[HSEsol] MgZrZn₂(110) (space group Fm3̄m), thickness t = 16.1 Å (remark: doubtful: it includes the strain energy of another functional's geometry): surface energy = 1.4 J/m²
[HSE06] VRh2, (100) film, about 10 Å thick, with Ni for the outermost Rh (remark: doubtful: this k-mesh is coarse for a metal): work function = 4.4 eV
[r2SCAN+SOC] A15 V₃Au (space group Pm3̄n), Mg substitutional on Au (Mg_Au), substitution level 1/8: density of states within about 0.4 eV of the Fermi level = 1.252 states/eV per atom
[HSE06] scandium monotelluride (ScTe) (space group P63/mmc, No. 194), Na substitutional on Sc, 1 in every 16 substituted: density of states within about 0.4 eV of the Fermi level = 0.431 states/eV per atom
[r2SCAN+D3(BJ)] CaH2O2 (space group P-3m1), neutral Ca interstitial, 45-atom cell: largest shift of a host atom = 1.958 Å
[HSE06] FeCoPd₂(100) (space group I4/mmm), thickness t = 3.7 Å: theoretical band gap = 0.0 eV
[LDA] Tl4Br3At (space group Cmmm), Pb substituting for Tl (next to 2 At and 4 Br), 1 in 16 (remark: doubtful: it includes the strain energy of another functional's geometry): substitution energy = 1.1 eV
[PBEsol] CoFe₂Se₄ (space group C2/m): net moment = 0.4 μB per atom
[MACE-MPA-0 (machine-learned potential)] MgLaSi₂ (space group I4₁/amd): energy of formation = -0.6 eV per atom
[HSE06] K₂TeBr₄I₂ (space group I4/m): theoretical widest gap near the Fermi level = 2.355 eV, theoretical gap between filled and empty levels = 2.355 eV
[r2SCAN+D3(BJ)] Sc₂BiSbTe₆ (space group Pm) (remark: doubtful): mean electron mass = 0.89 electron masses
[SevenNet-0 (machine-learned potential)] CoNi₂Ga₃ (space group P4/mmm): elastic constant C44 = 61.02 GPa, Poisson's ratio (Hill average) = 0.411, longitudinal speed of sound in a polycrystal = 4.753 km/s, transverse speed of sound in a polycrystal = 1.843 km/s, elastic Debye temperature = 270.3 K
[PBEsol] Zn2CdTe3 (space group Cmc21), (100) surface, 13.1 Å film: electron affinity = 3.6 eV
[PBEsol] ordered Hf₀.₅Zr₀.₅Cr₂ (space group F4̄3m), Mo substitutional on Cr (Mo_Cr), substitution level 1/16: substitution energy = 0.0 eV
[PBEsol] Co2Ni3Al3 (space group Amm2): density of states within about 0.4 eV of the Fermi level = 0.748 states/eV per atom, spin polarisation near the Fermi level = -33.77 %, largest spin moment on one atom = 0.756 μB, magnetocrystalline anisotropy (positive for an easy axis) = 0.012 meV/atom, magnetocrystalline anisotropy per volume (positive for an easy axis) = 0.167 MJ/m³, orbital moment of the most magnetic element = 0.047 μB
[rVV10] BaPd₂P₄(100) (space group I4/mmm), thickness t = 6.8 Å: surface energy = 0.7 J/m²
[MACE-MPA-0 (machine-learned potential)] RhNi₅Cu₆ (space group P2/m), Al substitutional on Ni (Al_Ni) (next to 8 Cu and 4 Ni), substitution level 1/10: substitution energy = -1.5 eV
[r2SCAN] ThCoSb (space group F4̄3m), neutral vacancy on the Th sublattice (V_Th), 48-atom supercell: net spin moment of the cell = 4 μB, largest spin moment on one atom = 1.290 μB
[HSE06] Ag₄Ge₂S₄TeSe (space group Cm): density = 5.119 g/cm³, mean distance to the nearest neighbour = 2.362 Å, lattice constant a = 7.218 Å, lattice constant b = 12.05 Å, lattice constant c = 6.800 Å, β of the conventional cell = 91.35 °
[rVV10] Pb₅S₂I₆ (space group C2/m), ultrathin sheet, 3 monolayers: mean electron mass = 0.36 electron masses
[r2SCAN] HfZrSe₂Te₂ (space group Pm), ultrathin sheet, 4 monolayers (remark: doubtful): ionization potential = 5.0 eV
[HSE06+D3(BJ)] gold(I) iodide (space group C2/m), ultrathin sheet, 1 ML: electron affinity = 2.9 eV
[PBEsol] Gd2O2Te (space group I4/mmm), (101) surface, 3.7 Å film: electron affinity = 2.3 eV
[HSE06] BaPdIn (space group P213), (110) surface, 10.1 Å film: work function = 2.5 eV
[PBEsol+D3(BJ)] PbSi2C3 (space group P3m1), Ga substituting for Si (site 1 of 4), 1 in 12 (remark: doubtful: it includes the strain energy of another functional's geometry): substitution energy = 1.2 eV
[LDA] NpAl2 (space group Fd-3m), neutral N interstitial, 24-atom cell: density of states within about 0.4 eV of the Fermi level = 1.613 states/eV per atom, spin polarisation near the Fermi level = 22.42 %, net spin moment of the cell = 13.98 μB, largest spin moment on one atom = 1.625 μB
[PBEsol] Ti₂Pt₂In, film, in (100) orientation,, thickness ≈ 7 Å, indices referred to the ordered cell, Pd substituted for the outermost Pt: work function = 4.1 eV
[r2SCAN] moganite (silica), Li substitutional on Si (Li_Si) (site 2 of 2), substitution level 1/18: lattice constant a = 13.68 Å, lattice constant b = 4.957 Å, lattice constant c = 8.838 Å, mean distance from the doped site to its 4 nearest neighbours = 1.814 Å, change in volume per atom = 1.930 %
[MS0] Cs₂TlSb(010) (space group P2₁/m), thickness t = 7.1 Å (remark: doubtful: it includes the strain energy of another functional's geometry): surface energy = 0.2 J/m²
[LDA] Ag2RhBr6 (space group P-31m), neutral O interstitial, 27-atom cell, from the pure elements: defect formation energy = 0.3 eV
[HSE06] magnesium orthosilicate (space group Cmc2₁), Pd substitutional on Si (Pd_Si), Pd doping level: 16.7%: theoretical widest gap near the Fermi level = 3.429 eV, theoretical gap between filled and empty levels = 3.429 eV [experimental value: undoped Mg2SiO4 (forsterite, Pnma): band gap = 8.7 eV (300 K, normal-incidence specular reflectance)]
[r2SCAN] Zr₂Ta₃Ge₄ (space group P2₁/c): lattice constant a = 6.977 Å, lattice constant b = 6.965 Å, lattice constant c = 6.853 Å